Q: What does transition-state theory on rev-vdW-DF2//r2SCAN+rVV10 (no better than guessing on published processes) give for the initial uptake of tricarbonyl(cycloheptatriene)molybdenum with no inhibitor on clean TiN(100) versus amorphous Al2O3 with a surface OH density of 7.2 per nm² (precursor pressure at the surface 10 Pa) (remark: this method missed its lab check on sticking probabilities; first steps on ideal surfaces, not a film's selectivity; one patch of a glass that a learned potential made; the limits are for a further step that takes 1 s or no time; the slab has a lower form; this approach missed its lab check on selectivity; uptake on TiN(100) may be too high)?
A: The lower limit of log10 of the uptake rate on TiN(100) over that on Al2O3 (150 °C) is 11.1, the lower limit of log10 of the uptake rate on TiN(100) over that on Al2O3 (250 °C) is 8.4, the upper limit of log10 of the uptake rate on TiN(100) over that on Al2O3 (150 °C) is 12.3 and the upper limit of log10 of the uptake rate on TiN(100) over that on Al2O3 (250 °C) is 11.2.